| formula | space group | system | functional | remark | result |
|---|---|---|---|---|---|
| polar orthorhombic HfO2 | Pca21 | complex formed by magnesium substituting for hafnium and nitrogen substituting for oxygen (Mg_Hf–N_O), charge +3, at a 3-fold site of O, C1 symmetry, local vibrational mode: the 3rd highest of 3 | PBEsol at r²SCAN's lattice | its lab check passed, but had no case like this | harmonic wavenumber 835 cm-1 |
| Te-site-doped 2H-MoTe2 (P63/mmc) with an atomic ratio As/(Te + As) of 1.56% (4.1×10²⁰ cm⁻³) | - | layered crystal in bulk form, neutral dopant superlattice, r2SCAN+rVV10 cell parameters of the undoped host, SOC excluded | LAK on r²SCAN+rVV10 geometries | the same calculation in HSE06 missed its lab check | computed change in the band gap on doping (between the host-like band edges) -0.063 eV |
| adsorbed Cp layer on the Al-terminated NiAl(100) surface | - | lateral cell area: 1.49 nm² | r²SCAN+rVV10//rev-vdW-DF2 | not checked against measurements; a forced packing, past saturation | mean formation energy per adsorbate (5.4 per nm², against CH4(g) and H2(g)) 5.95 eV |
| gaseous Ti(OMe)3(OSiMe3) | - | name: trimethoxo(trimethylsiloxo)titanium | binary-encounter-Bethe (BEB) theory on G0W0 levels//ωB97X-D3(BJ) | not checked against measurements | total electron-impact ionization cross section at 70 eV 33.0 Å²; total electron-impact ionization cross section at 100 eV 32.5 Å²; total electron-impact ionization cross section at 200 eV 26.3 Å²; total electron-impact ionization cross section at 500 eV 15.7 Å²; total electron-impact ionization cross section at 1000 eV 9.56 Å² |
| an extra Cu atom in amorphous Ta2N | - | relaxed from the largest voids, mean over sites | PBEsol on r²SCAN geometries | the same calculation in r2SCAN missed its lab check; a learned potential made the glass; an estimate, as the glass settled further at some sites; single hops understate the barrier to diffusion | solution energy at the easiest hop's saddle (against bulk Cu) 1.84 eV |
| glassy Ta2O5 | - | reaction Ta-O + HCl → Ta-Cl + H-O of one molecule with one Ta-O bond, at one typical 1.93 Å bond of the attacked TaO5 unit, leaving O shared by 2 Ta with a bond angle of 135°, product-state values | r²SCAN+rVV10 | a learned potential made the glass; other bonds change too; the molecule falls apart with no barrier; the attacked bond doesn't fully break | distance from the attacked Ta to the leaving O 2.06 Å; distance from the attacked Ta to the molecule's Cl 2.57 Å; distance from the molecule's Cl to the transferred H 3.49 Å; distance from the leaving O to the transferred H 0.99 Å |
| reaction cyclo[CH(SiH2)CHCHCHCH]* → cyclo[CH(SiH)CHCHCHCH]* + H* on Si-terminated Mo5Si3(110) | - | - | rev-vdW-DF2 | this method missed its lab check | activation barrier from the adsorbed reactant 0.52 eV |
| the transition state of the gas-phase silylation Ni(CH2CHCH2)Cp + Si2Cl6 → Ni(SiCl3)Cp + SiCl3CH2CHCH2 | - | triplet path | ωB97X-D3(BJ) | - | Si-C distance (forming bond) 1.89 Å; Si-C Mayer bond order (forming bond) 1.03 |